Q: What does PET-OMat-S (machine-learned potential) give for BaSrAu10 [P6/mmm]?
A: The formation energy is -0.5 eV per atom.